DFT results

At the DFT-r2SCAN level, Cd on Mg's site in rutile MgF2 (P42/mnm) (remark: this charge state isn't settled) shows a distance from the Cd atom to its nearest neighbour, F (charge +1) of 2.05 Å and a displacement of the Cd atom from the lattice site (charge +1) of 0.01 Å.